With vdW-DF-C09, we obtain for Ca2 Sb2 Zn1 in C2/m, no. 12 a calculated band gap of 0.0 eV.
Calculations on Al1 Nb2 Pt4 Ti1 in R-3m, no. 166 with PBEsol yield a calculated band gap of 0.0 eV.